First-principles data

| compound | symmetry | system | functional | remark | result |
|---|---|---|---|---|---|
| InSiS3 | P-31m | temperature: 300, mass of: Si, mass: 72.6 | Boltzmann equation in r2SCAN+rVV10, with Si's mass set to 72.6 | - | κ_l,avg (300 K, BTE, r2SCAN, mass of one element modified) 5.67 W/m·K; largest principal value of the r2SCAN BTE lattice thermal conductivity tensor at room temperature with the mass of one element artificially altered 7.56 W/m·K; κ_lat along the lowest-conductivity axis (T = 300 K, BTE, r²SCAN, mass of one atomic species changed) 1.90 W/m·K; r2SCAN-BTE phonon thermal conductivity anisotropy factor (highest/lowest direction) at room temperature after changing the atomic mass of one element 3.98; r2SCAN BTE isotope-pure κ_ph at room temperature, averaged over directions, with one element assigned a different mass 5.69 W/m·K; mean phonon Γ/ω at room temperature (r2SCAN BTE, atomic mass of one species altered) 2.06 % |
| Ag2HgSnTe4 | I-42m | temperature: 300, mass of: Hg, mass: 112.4 | Boltzmann equation in r2SCAN+rVV10, with Hg's mass set to 112.4 | without scattering by electrons | κ_l,avg (300 K, BTE, r2SCAN, mass of one element modified) 0.75 W/m·K; largest principal value of the r2SCAN BTE lattice thermal conductivity tensor at room temperature with the mass of one element artificially altered 0.77 W/m·K; κ_lat along the lowest-conductivity axis (T = 300 K, BTE, r²SCAN, mass of one atomic species changed) 0.73 W/m·K; r2SCAN-BTE phonon thermal conductivity anisotropy factor (highest/lowest direction) at room temperature after changing the atomic mass of one element 1.04; r2SCAN BTE isotope-pure κ_ph at room temperature, averaged over directions, with one element assigned a different mass 0.76 W/m·K; lattice thermal conductivity along the a axis at room temperature from the Boltzmann transport equation in r2SCAN with the atomic mass of one element changed 0.77 W/m·K |
| Ba2MgH6 | P-3m1 | temperature: 300, mass of: H, mass: 16.0 | Boltzmann equation in r2SCAN, with H's mass set to 16 | - | κ_l,avg (300 K, BTE, r2SCAN, mass of one element modified) 2.24 W/m·K; largest principal value of the r2SCAN BTE lattice thermal conductivity tensor at room temperature with the mass of one element artificially altered 2.55 W/m·K; κ_lat along the lowest-conductivity axis (T = 300 K, BTE, r²SCAN, mass of one atomic species changed) 2.09 W/m·K; r2SCAN-BTE phonon thermal conductivity anisotropy factor (highest/lowest direction) at room temperature after changing the atomic mass of one element 1.22; r2SCAN BTE isotope-pure κ_ph at room temperature, averaged over directions, with one element assigned a different mass 2.25 W/m·K; mean phonon Γ/ω at room temperature (r2SCAN BTE, atomic mass of one species altered) 3.19 % |
| Sr3(BO3)As | P6_3/mmc | temperature: 300, mass of: Sr, mass: 137.3 | Boltzmann equation in r2SCAN, with Sr's mass set to 137.3 | - | κ_l,avg (300 K, BTE, r2SCAN, mass of one element modified) 2.62 W/m·K; largest principal value of the r2SCAN BTE lattice thermal conductivity tensor at room temperature with the mass of one element artificially altered 2.75 W/m·K; κ_lat along the lowest-conductivity axis (T = 300 K, BTE, r²SCAN, mass of one atomic species changed) 2.37 W/m·K; r2SCAN-BTE phonon thermal conductivity anisotropy factor (highest/lowest direction) at room temperature after changing the atomic mass of one element 1.16; r2SCAN BTE isotope-pure κ_ph at room temperature, averaged over directions, with one element assigned a different mass 2.71 W/m·K; mean phonon Γ/ω at room temperature (r2SCAN BTE, atomic mass of one species altered) 2.33 % |